According to PBEsol, rhombohedral aluminium carbide ([11$\bar{2}$0] axis strained uniaxially by +2.4%) has an E$_{strained}$ − E$_{unstrained}$ of 5.488 meV/atom and an applied uniaxial stress (σ > 0 for tension) of 6.318 GPa.
At the vdW-DF3-opt1 level, LaAu$_2$B$_2$C in I4/mmm, tetragonal shows a lowest zone-centre optic mode frequency (negative when imaginary) of 47.93 cm⁻¹.
According to PET-OMat-S (machine-learned potential), Ba$_2$SrRuO$_6$ in I4/m, tetragonal (-1.5% isotropic strain within the (001) plane) (remark: not the ground state) has a lowest zone-centre optic mode frequency (negative when imaginary) of 62.07 cm⁻¹.
According to SevenNet-0 (machine-learned potential), Ta2Ti2GeSi in P4mm (remark: without LO-TO splitting) has an ω$_{max}$(Γ) of 355 cm⁻¹.
At the MACE-MPA-0 (machine-learned potential) level, ScNbCr$_4$ in F$\bar{4}$3m, cubic shows a lowest zone-centre optic mode frequency (negative when imaginary) of 141.3 cm⁻¹.
At the PBEsol level, InCu$_3$S$_2$ in C2/m, monoclinic (remark: doubtful: the gap is so narrow that the bands may be inverted) shows a m$_e$* of 0.32 m₀.
According to PET-MAD-S 1.6 (machine-learned potential), Au2Cu in P-1 has a volume of 15.8 Å^3/atom.
According to PET-OMAD-S (machine-learned potential), BaPbIn$_2$N$_2$ in Imma, orthorhombic has a volume of 21.7 Å^3/atom.